DFT results

The reaction O-H* + HfCp2Me2 → O-Hf(C5H5)2Me* + CH4 (HfCp2Me2 = bis(cyclopentadienyl)dimethylhafnium) at a full inhibitor layer of trimethoxy(propyl)silane (bound by Si(nPr)(OMe)3 + H* → SiC5H13O2* + CH4O; 2.8 per nm²), less one molecule per cell, on amorphous SiO2 with 4.1 OH per nm² (1.45 nm² cell, gas at 10 Pa) was studied in transition-state theory on optB88-vdW//r2SCAN+rVV10 (remark: not checked against measurements; one patch of a glass that a learned potential made; the slab has a lower form; with estimated vibrations), where its log10(net TOF / s⁻¹) at 150 °C, without competing reactions equals -1.8, its log10(net TOF / s⁻¹) at 250 °C, without competing reactions equals -2.0 and its log10(net TOF / s⁻¹) at 350 °C, without competing reactions equals -2.2.
The reaction [C2H5S]* + Ru(tmm)(CO)3 → [C2H5S]Ru(tmm)(CO)2* + CO (Ru(tmm)(CO)3 = tricarbonyl(trimethylenemethane)ruthenium) at a full inhibitor layer of ethanethiol (bound by EtSH → C2H5S* + ½ H2; 6.3 per nm²) on clean (0001) facet of Ru (A = 1.57 nm², P = 10 Pa) was studied in transition-state theory on rev-vdW-DF2//r2SCAN+rVV10 (remark: not checked against measurements; from a constrained structure, not a true saddle; the final products' energy is unknown; with estimated vibrations), where its log10(net TOF / s⁻¹) at 150 °C, without competing reactions equals -60.8, its log10(net TOF / s⁻¹) at 250 °C, without competing reactions equals -49.4 and its log10(net TOF / s⁻¹) at 350 °C, without competing reactions equals -41.6.
The reaction Mo(CO)6 → MoC6O6(NH2)* (in which the surface's Si-N bond parts, with what it took from the surface in brackets) at a full inhibitor layer of butylamine (bound by BuNH2 → C4H11N*; 1.7 per nm²) on non-crystalline Si3N4 with 4.3 surface NH2 and 4.3 surface NH per square nanometer (A = 1.16 nm², P = 10 Pa) was studied in transition-state theory on ωB97M-V//r2SCAN+rVV10 (remark: not checked against measurements; its edge-sharing tetrahedra may be unusually reactive; one patch of a glass that a learned potential made; the product can fall back, so it assumes a further step that takes 1 s; the slab has a lower form; with estimated vibrations), where its log10(net TOF / s⁻¹) at 150 °C, without competing reactions equals -11.2, its log10(net TOF / s⁻¹) at 250 °C, without competing reactions equals -9.6 and its log10(net TOF / s⁻¹) at 350 °C, without competing reactions equals -9.2.
Within transition-state theory on rev-vdW-DF2//r2SCAN+rVV10, the reaction Mo(C6H6)2 → C12H11Mo* + H* (by C-H scission) at a full inhibitor layer of (dimethylamino)trimethylsilane (bound by SiMe3(NMe2) → SiC5H14N* + ½ H2; 2.0 per nm²), less one molecule per cell, on clean (110) facet of W (A = 1.48 nm², P = 10 Pa) (remark: not checked against measurements; a structure isn't fully relaxed; assumes that the H is carried off; with estimated vibrations) is found to have a log10(net TOF / s⁻¹) at 150 °C, without competing reactions of 4.2, a log10(net TOF / s⁻¹) at 250 °C, without competing reactions of 4.2 and a log10(net TOF / s⁻¹) at 350 °C, without competing reactions of 4.1.